Computed values

1. B4 Ir1 Y1 (space group Pbam, no. 55): r²SCAN volume-specific absorption cross-section σ$_{abs}$/V of a small sphere in H₂O (400–700 nm) 11 μm²/μm³, volume-specific absorption cross-section σ$_{abs}$/V of a small sphere in H₂O (700–1350 nm) 7.3 μm²/μm³
2. Hf2 Zn1 Zr1 (space group P2/m, no. 10): r²SCAN imaginary part of the interband dielectric function at 0.5 eV 63, imaginary part of the interband dielectric function at 0.75 eV 46, imaginary part of the interband dielectric function at 1 eV 47, imaginary part of the interband dielectric function at 1.25 eV 36, imaginary part of the interband dielectric function at 1.5 eV 27, imaginary part of the interband dielectric function at 2 eV 23
3. Sr6In5Sn (space group Cmmm): r²SCAN free-carrier plasma frequency 4.18 eV, root-mean-square Fermi velocity 6.33 ×10⁵ m/s, electrical resistivity times electron MFP 19.0 ×10⁻¹⁶ Ω m², plasma frequency along the direction where it is lowest 4.03 eV, largest principal value of ω$_p$ 4.29 eV, product of resistivity and electron mean free path along the most favourable axis 17.5 ×10⁻¹⁶ Ω m²
4. CaBiF5 (space group P21/c): r²SCAN principal EFG component V$_{zz}$ at the Ca site 2.08 ×10²¹ V/m², asymmetry parameter of the electric field gradient at Ca 0.02, magnitude of C$_Q$(Ca) 2.05 MHz, highest-frequency Ca NQR line 0.439 MHz, principal EFG component V$_{zz}$ at the Bi site -25.5 ×10²¹ V/m², asymmetry parameter of the electric field gradient at Bi 0.57
5. Nb2 Ni1 S4 Se2 (space group C2/m, no. 12): r²SCAN+rVV10 C44 29.1 GPa, C55 15.9 GPa, C66 7.3 GPa, C15 3.6 GPa, C25 3.8 GPa, C35 19.2 GPa
6. CeHgV2O8 (space group I-4m2): r²SCAN energy offset between the first and second valence bands 0.03 eV
7. C1 Hf1 Te1 Zr1 (space group P-6m2, no. 187): r²SCAN d$_{NN}$(Hf–C) 2.32 Å, d$_{NN}$(Zr–C) 2.38 Å, d$_{NN}$(Hf–Te) 2.95 Å, d$_{NN}$(Zr–Te) 2.97 Å
8. Mn1 Ru4 Ti5 (space group P4/mmm, no. 123): r²SCAN imaginary part of the interband dielectric function at 0.5 eV 28, imaginary part of the interband dielectric function at 0.75 eV 26, imaginary part of the interband dielectric function at 1 eV 18, imaginary part of the interband dielectric function at 1.25 eV 24, imaginary part of the interband dielectric function at 1.5 eV 26, imaginary part of the interband dielectric function at 2 eV 33
9. Cu1 F8 Na2 Zn1 (space group Cmmm, no. 65): r²SCAN principal EFG component V$_{zz}$ at the Na site -0.84 ×10²¹ V/m², asymmetry parameter of the electric field gradient at Na 0.18, magnitude of C$_Q$(Na) 2.12 MHz, highest-frequency Na NQR line 1.07 MHz, principal EFG component V$_{zz}$ at the Cu site -0.98 ×10²¹ V/m², asymmetry parameter of the electric field gradient at Cu 0.91
10. Fr1 I3 Mg1 (space group P6$_3$/mmc, no. 194): HSE06 theoretical min. direct gap 4.18 eV, theoretical band gap including spin-orbit coupling 3.87 eV, theoretical SOC-corrected minimum direct gap 3.89 eV
11. Ag1 Ca1 Sr2 (space group P4mm, no. 99): r²SCAN formation enthalpy -0.11 eV per atom
12. SrCaS6 (space group C2): r²SCAN average Bader volume of Sr 19.0 Å³, average Bader volume of Ca 14.1 Å³, average Bader volume of S 26.3 Å³
13. Ca2 Ni3 Pt1 Si4 (space group P-4m2, no. 115): r²SCAN imaginary part of the interband dielectric function at 3 eV 8.1, imaginary part of the interband dielectric function at 5 eV 6.3
14. CuMgV2O7 (space group P2/c): r²SCAN mean atomic volume 12.3 A^3/atom
15. Cu2 S2 Se2 Si1 Zn1 (space group Fmm2, no. 42): r²SCAN shifted to the HSE06 gap static refractive index n(0) 2.62, ion-clamped dielectric constant 6.85, refractive index at a wavelength of 589 nm 2.87, optical birefringence (λ → ∞) 0.120, birefringence at 589 nm 0.128, photon energy hν at the 1 per micron onset of direct absorption 2.08 eV
16. F6 Pu1 Zr1 (space group Fm-3m, no. 225): r²SCAN absolute value of the spin moment μ$_S$ at the Pu site (SOC included) 4.79 Bohr magnetons, absolute value of the spin moment μ$_S$ at the Zr site (SOC included) 0.17 Bohr magnetons, net spin magnetic moment including spin–orbit interaction 5.86 μB per formula unit
17. Mn1 Mo3 Ta4 (space group P4/mmm, no. 123): r²SCAN reflectivity for light of wavelength 450 nm 52 %, reflectivity for light of wavelength 550 nm 53 %, reflectivity for light of wavelength 633 nm 53 %, reflectivity for light of wavelength 650 nm 54 %
18. Cl6 In1 Pd1 Rb1 (space group P312, no. 149): r²SCAN+rVV10 electron density-of-states effective mass 15 mₑ, N$_C$ (300 K) 1.4e+21 per cm³, energy distance to the next-lowest conduction band with the same spin orientation 0.00 eV, hole effective mass m$_p$* 31 mₑ, hole DOS effective mass 18 mₑ, effective density of states for holes at T = 300 K 2e+21 per cm³
19. C$_{12}$H$_{17}$PS (space group P1, no. 1): r²SCAN+rVV10 formation enthalpy -0.11 eV per atom
20. Cl2 I2 Rb2 Sn1 (space group I4/mmm, no. 139): r²SCAN+rVV10 theoretical energy gap 1.55 eV
21. Ti4Sn2CN (space group P-3m1): r²SCAN reflectivity for light of wavelength 450 nm 46 %, reflectivity for light of wavelength 550 nm 52 %, reflectivity for light of wavelength 633 nm 50 %, reflectivity for light of wavelength 650 nm 49 %
22. Ag2 Cl8 Pb1 Ru1 (space group P-1, no. 2): HSE06 theoretical energy gap 0.90 eV
23. BaLaCuS3 (space group Pnma): r²SCAN+rVV10 d$_{NN}$(Cu–S) 2.33 Å, d$_{NN}$(La–S) 2.85 Å, d$_{NN}$(Ba–S) 3.17 Å
24. C$_9$H$_{13}$ClN$_2$O$_6$ (space group P2$_1$, no. 4): r²SCAN+rVV10 effective mass of holes in the b direction 2.3 mₑ
25. Br1 Cl2 Cs1 Pb1 (space group P4/mbm, no. 127): r²SCAN+rVV10 mean atomic volume 35.8 A^3/atom
26. Al1 Cr4 S8 Zn1 (space group F-43m, no. 216): r²SCAN Bader partial charge averaged over Zn sites 0.96 e, Bader partial charge averaged over Al sites 2.32 e, Bader partial charge averaged over Cr sites 1.39 e, Bader partial charge averaged over S sites -1.11 e
27. Cd2 Cl5 K1 (space group Cmcm, no. 63): r²SCAN+rVV10 theoretical min. direct gap 3.54 eV
28. Y5As4Se (space group Immm): r²SCAN principal EFG component V$_{zz}$ at the Se site -2.00 ×10²¹ V/m², asymmetry parameter of the electric field gradient at Se 0.58
29. Ba3 Hf1 O15 Ta4 (space group Pc, no. 7): r²SCAN d$_{NN}$(Ta–O) 1.89 Å, d$_{NN}$(Hf–O) 2.02 Å, d$_{NN}$(Ba–O) 2.70 Å
30. Ba2 La1 Nb1 O6 (space group R-3, no. 148): r²SCAN average Bader volume of Ba 23.8 Å³, average Bader volume of La 17.8 Å³, average Bader volume of Nb 8.9 Å³, average Bader volume of O 14.6 Å³
31. O2 Te1 (space group P-1, no. 2): r²SCAN hole DOS effective mass 6.6 mₑ, effective density of states for holes at T = 300 K 4.3e+20 per cm³, energy offset between the first and second valence bands 0.22 eV
32. C$_{19}$H$_{10}$ClNO$_4$ (space group Cc, no. 9): r²SCAN+rVV10 average Bader volume of C 9.4 Å³, average Bader volume of H 5.8 Å³, average Bader volume of O 17.1 Å³, average Bader volume of N 12.5 Å³, average Bader volume of Cl 26.8 Å³